Calculated properties

Within HSE06 on r2SCAN geometries, an O atom (bonded to 1 In, 1 Ga and 1 Zn; to 1 In, 1 Ga and 2 Zn without the defect; 2.60 Å from the defect) at an O vacancy holding one H (charge +1; as H on metal; the missing O was bonded to 1 In, 1 Ga and 1 Zn; nearest metals Zn at 1.9 Å, Ga at 2.0 Å, In at 2.2 Å, Ga at 2.6 Å and Ga at 2.9 Å) in amorphous-phase InGaZnO4 (remark: such values missed their lab check; a learned potential made the glass) is found to have a quadrupole coupling C_Q of ¹⁷O of 4.24 MHz.